First-principles data

r2SCAN+rVV10 run on As4 Cd1 In2 Si1 (I-42m) finished: density = 5.38 g/cm³, energy above the lowest-energy combination of other phases = 4 meV per atom, energy of cohesion = 3.23 eV per atom